DFT results

Crystal; Space group; System; Theory; Remark; Result
Sc4Ga3Ge; Pmm2, No. 25; neutral scandium on the gallium site (Sc_Ga) (site 1 of 3), 32-atom cell; r2SCAN+SOC; -; DOS near EF (about ±0.4 eV) 0.676 states/eV per atom
Cr12FeRu2; I4/m, No. 87; -; PET-OMat-S (machine-learned potential); -; "isotropic shear modulus μ (Hill approximation) 107.5 GPa; Hill Young's modulus EH 276.8 GPa; C11 359.9 GPa; C12 157.6 GPa; C13 137.4 GPa; C33 368.4 GPa"
perovskite SrIrO3; Pnma; (001) surface, 11.0 Å film; PBEsol; -; VBM depth below vacuum 5.01 eV
KTaO3; R-3, No. 148; (11-20) facet, 8.1 Å film; rev-vdW-DF2; doubtful: it includes the strain energy of another functional's geometry; surface energy γ 0.68 J/m2
LaBSiO5 stillwellite; P31, No. 144; neutral copper interstitial (Cu_i), 24-atom cell; PBEsol; -; total spin moment per cell 1 μ_B
Sn2PtS6; C2/m, No. 12; sheet, 1 layer; HSE06+D3; -; calculated E_gap 2.46 eV
KCuCl2; R-3m, No. 166; (11-20) facet, 9.7 Å film; r²SCAN; -; calculated E_gap 3.42 eV
AuIn; Cmcm, No. 63; (0 0 1) facet, 8.5 Å film; HSE06; doubtful: it includes the strain energy of another functional's geometry; surface energy γ 0.79 J/m2
ScPt2In; P4/mmm, No. 123; -; PET-MAD-S 1.6 (machine-learned potential); -; mean atomic volume 17.7 Å³/atom
P2Se3; P21/c, No. 14; -; PET-OMat-S+D3(BJ) (machine-learned potential); doubtful: it relaxed to a cell whose proportions differ from the given one's by over 8%; bulk modulus B0 18 GPa
La3RhSe2; I4/mmm, No. 139; (1 1 0) facet, 12.1 Å film; HSEsol; doubtful: it includes the strain energy of another functional's geometry; surface energy γ 0.62 J/m2
Nb2AgF12; P-1, No. 2; -; r2SCAN+D3(BJ); -; "density ρ 4.117 g/cm3; mean NN distance 1.919 Å; unit-cell parameter a 4.983 Å; unit cell dimension b 5.441 Å; cell length c 8.853 Å; mean interatomic distance between niobium and its 6 nearest neighbouring atoms 1.917 Å"
Sr2ZnGa4Al3; P-4m2, No. 115; neutral vacancy on the aluminum sublattice (V_Al) (5-fold site), 30-atom cell, from the pure elements; r2SCAN+rVV10; -; defect formation energy 1.03 eV
Mn2Co4PdPtNi8; I-42m, No. 121; -; PET-OMat-S (machine-learned potential); -; "transverse sound velocity vt of the polycrystalline aggregate 2.925 km s⁻¹; Debye characteristic temperature from elastic data 427.8 K"
Mn2Ga2Sn; P-3m1, No. 164; (0001) facet, 9.9 Å film; PBEsol; -; work function 4.54 eV
Zr4Ti3N7; P-1, No. 2; neutral vacancy on the nitrogen sublattice (V_N) (next to 6 Zr), 28-atom cell, from the pure elements; PBEsol; -; defect formation energy 3.43 eV
Zr3Pd12In; P4/mmm, No. 123; gold at the palladium position (Au_Pd) (site 3 of 5), 1 in 24; PBEsol; -; DOS near EF (about ±0.4 eV) 0.121 states/eV per atom
half-Heusler MgCuSb; -; -; r²SCAN; -; E_form -0.34 eV per atom
AgCuAu2Sn2; Immm; -; r²SCAN; -; DOS near EF (about ±0.2 eV) 0.316 states/eV per atom
KAuC2; P4/mmm, No. 123; (1 1 0) facet, 6.0 Å film; PBEsol; -; surface energy γ 0.14 J/m2
Pb2STe; C2/m, No. 12; (0 0 1) facet, 14.3 Å film; HISS; -; VBM depth below vacuum 4.48 eV
Pt2Si; I4/mmm; Sb substituting for Pt, 25% Sb; r²SCAN; -; DOS near EF (about ±0.4 eV) 0.391 states/eV per atom
Bi2S2Se; R-3m; -; rVV10; -; mean atomic volume 27.9 Å³/atom
CsRb4I5; R-3m, No. 166; (11-20) facet, 5.2 Å film; SG4; -; electron affinity χ 1.51 eV
Mg8Ga; I4/mmm, No. 139; -; MS-PBEl; doubtful: it includes the strain energy of another functional's geometry; E_form -0.02 eV per atom
Rb4KI5; I4/mmm, No. 139; (1 0 0) facet, 10.2 Å film; r²SCAN; -; VBM depth below vacuum 5.51 eV
NaCd2InS4; I-42m, No. 121; (1 0 0) facet, 9.0 Å film; LDA; -; calculated E_gap 1.20 eV
tistarite (Ti2O3); -; chromium at the titanium position (Cr_Ti), 25% Cr; r²SCAN; -; "unit-cell parameter a 5.065 Å; change in cell volume per atom -1.369 %"
LiVTiSe4; Cm, No. 8; (0 1 0) facet, 6.9 Å film; LDA; -; magnetic moment per atom 0.21 Bohr magnetons per atom
Zn2PAt; I-42d, No. 122; (1 1 0) facet, 8.5 Å film; r²SCAN; -; VBM depth below vacuum 5.86 eV
NbNiB; P-62m, No. 189; cobalt at the nickel position (Co_Ni), 1 in 9; HSE06; -; "DOS near EF (about ±0.4 eV) 0.283 states/eV per atom; spin polarisation in the vicinity of the Fermi level -1.64 %; total spin moment per cell 1.935 μ_B; highest spin moment of any atom 1.764 μ_B"
CoCu2Al4; Cm, No. 8; (0 1 0) facet, 5.5 Å film; HISS; doubtful; work function 4.15 eV